Calculated properties

| Crystal | Symmetry | Functional | Result |
|---|---|---|---|
| Na<sub>2</sub>NpN<sub>3</sub> | C2/m, monoclinic | r2SCAN | V<sub>zz</sub>(Np) 50.2 ×10²¹ V/m²; η<sub>Q</sub>(Np) 0.61 |
| Y3Ir3Si2 | Pnma | r2SCAN | V<sub>zz</sub>(Si) 1.91 ×10²¹ V/m²; η<sub>Q</sub>(Si) 0.93 |
| Y7BBr12 | R-3 | r2SCAN+rVV10 | V<sub>zz</sub>(B) 0.10 ×10²¹ V/m²; η<sub>Q</sub>(B) 0.00; B NQCC (absolute value) 0.098 MHz; highest-frequency B NQR line 0.049 MHz |
| AsSeS | C2/m, monoclinic | r2SCAN+rVV10 | V<sub>zz</sub>(As) -13.7 ×10²¹ V/m²; η<sub>Q</sub>(As) 0.15; As NQCC (absolute value) 103 MHz; highest-frequency As NQR line 51.6 MHz; V<sub>zz</sub>(Se) 28.0 ×10²¹ V/m²; η<sub>Q</sub>(Se) 0.14 |
| Nb4Ga2N | Pbam | r2SCAN | V<sub>zz</sub>(Ga) -8.89 ×10²¹ V/m²; η<sub>Q</sub>(Ga) 0.71; Ga NQCC (absolute value) 36.8 MHz; highest-frequency Ga NQR line 19.9 MHz; V<sub>zz</sub>(N) 0.46 ×10²¹ V/m²; η<sub>Q</sub>(N) 0.22 |
| TiNbCr | Imma, orthorhombic | r2SCAN | V<sub>zz</sub>(Ti) -0.99 ×10²¹ V/m²; η<sub>Q</sub>(Ti) 0.64; Ti NQCC (absolute value) 5.89 MHz; highest-frequency Ti NQR line 1.21 MHz; V<sub>zz</sub>(Nb) 5.42 ×10²¹ V/m²; η<sub>Q</sub>(Nb) 0.70 |
| Mn<sub>2</sub>Ir<sub>6</sub>B | Fm-3m, cubic | r2SCAN | V<sub>zz</sub>(Mn) -0.55 ×10²¹ V/m²; η<sub>Q</sub>(Mn) 0.00; Mn NQCC (absolute value) 4.38 MHz; highest-frequency Mn NQR line 1.31 MHz; V<sub>zz</sub>(B) 0.02 ×10²¹ V/m² |
| ScHf<sub>5</sub>Co<sub>6</sub> | Immm, orthorhombic | r2SCAN | V<sub>zz</sub>(Sc) -0.16 ×10²¹ V/m²; η<sub>Q</sub>(Sc) 0.59; Sc NQCC (absolute value) 0.828 MHz; highest-frequency Sc NQR line 0.171 MHz |
| Ta3NbIn2C2 | P3m1 | r2SCAN | V<sub>zz</sub>(Nb) 4.33 ×10²¹ V/m²; η<sub>Q</sub>(Nb) 0.00; Nb NQCC (absolute value) 33.5 MHz; highest-frequency Nb NQR line 5.59 MHz |
| Rh<sub>5</sub>CuGa<sub>4</sub> | P4/mmm, tetragonal | r2SCAN | V<sub>zz</sub>(Cu) 1.24 ×10²¹ V/m²; η<sub>Q</sub>(Cu) 0.00; Cu NQCC (absolute value) 6.60 MHz; highest-frequency Cu NQR line 3.30 MHz |
| Ti<sub>2</sub>Pd<sub>3</sub> | C2/m, monoclinic | r2SCAN | V<sub>zz</sub>(Ti) -0.29 ×10²¹ V/m²; η<sub>Q</sub>(Ti) 0.19; Ti NQCC (absolute value) 1.71 MHz; highest-frequency Ti NQR line 0.365 MHz |
| SrCrIrO<sub>6</sub> | P312, trigonal | r2SCAN | V<sub>zz</sub>(Sr) -4.29 ×10²¹ V/m²; η<sub>Q</sub>(Sr) 0.20; Sr NQCC (absolute value) 31.6 MHz; highest-frequency Sr NQR line 5.25 MHz; V<sub>zz</sub>(Cr) -3.68 ×10²¹ V/m²; η<sub>Q</sub>(Cr) 0.42 |
| CsPdCl<sub>3</sub> | Ibam, orthorhombic | r2SCAN+rVV10 | V<sub>zz</sub>(Cs) 5.64 ×10²¹ V/m²; η<sub>Q</sub>(Cs) 0.55; Cs NQCC (absolute value) 0.468 MHz; highest-frequency Cs NQR line 0.097 MHz |
| NiSiF6 | #148 | r2SCAN+U | V<sub>zz</sub>(F) 15.0 ×10²¹ V/m²; η<sub>Q</sub>(F) 0.21 |
| Cs<sub>2</sub>KTl<sub>3</sub>Cl<sub>6</sub> | C2/m, monoclinic | r2SCAN+rVV10 | V<sub>zz</sub>(Cs) 3.38 ×10²¹ V/m²; η<sub>Q</sub>(Cs) 0.93; Cs NQCC (absolute value) 0.281 MHz; highest-frequency Cs NQR line 0.055 MHz; V<sub>zz</sub>(K) -1.60 ×10²¹ V/m²; η<sub>Q</sub>(K) 0.79 |
| RaMg<sub>2</sub>As<sub>2</sub> | P-3m1, trigonal | r2SCAN+rVV10 | V<sub>zz</sub>(As) -0.42 ×10²¹ V/m²; η<sub>Q</sub>(As) 0.00; As NQCC (absolute value) 3.14 MHz; highest-frequency As NQR line 1.57 MHz |